1. WMoS₂Se₂ [P6̄m2], biaxial ε∥ = -4.5%, (0001) plane: PBE+D3(BJ) energy relative to the unstrained cell 67.98 meV/atom, mean in-plane stress, positive in tension -13.99 GPa